Computed values

formula  system  theory  remark  result
(101) surface of α-cristobalite SiO2 with 4.9 Q³ silanols per nm²  reaction O-InEt2* + NH3 → O-InEt(NH2)* + C2H6 (co-reactant's ligand exchange; following O-H* + InEt3 → O-InEt2* + C2H6; the grafted In is bonded to one O and one OH of the surface), 1.63 nm² surface cell  transition-state theory on HSE06-D3(BJ)//r²SCAN+rVV10  r2SCAN+rVV10 missed its lab check on barriers; a lower path may exist  decadic logarithm of the rate of passage over the barrier (s⁻¹ per empty site) starting from gas at 1 Torr and 100 °C -2.5; decadic logarithm of the rate of passage over the barrier (s⁻¹ per empty site) starting from gas at 1 Torr and 200 °C -1.4; decadic logarithm of the rate of passage over the barrier (s⁻¹ per empty site) starting from gas at 1 Torr and 300 °C -0.6; decadic logarithm of the rate of passage over the barrier (s⁻¹ per empty site) starting from gas at 1 Torr and 400 °C -0.1; log10(k/s⁻¹) from the adsorbed state at 100 °C -2.2; log10(k/s⁻¹) from the adsorbed state at 200 °C 1.0
Ge(100)-(2×1), with one H on each dimer atom  reaction Ge-H* + TiCl4 → Ge-Cl* + TiHCl3 (ligand's swap with surface hydrogen), 1.28 nm² cell  transition-state theory on HSE06-D3(BJ)//r²SCAN+rVV10 with a ωB97M-V cluster correction  not checked against measurements; the products lie above the transition state  decadic logarithm of the rate per available site in 1/s, from the gas phase over the barrier, at 1 Torr and 100 °C -7.0; decadic logarithm of the rate per available site in 1/s, from the gas phase over the barrier, at 1 Torr and 200 °C -5.2; decadic logarithm of the rate per available site in 1/s, from the gas phase over the barrier, at 1 Torr and 300 °C -4.1; decadic logarithm of the rate per available site in 1/s, from the gas phase over the barrier, at 1 Torr and 400 °C -3.2; log10(k/s⁻¹) from the adsorbed state at 100 °C -3.1; log10(k/s⁻¹) from the adsorbed state at 200 °C 0.1